DFT results

formula	space group	theory	calculated bandgap energy [eV]
Ni14AlSb	P4/mmm	HSE	0.0
C12H22BN	P21	HSE	7.7
NaNp2F7	C2/m	HSE	3.4
C3H5NS2	P-1	HSE	3.8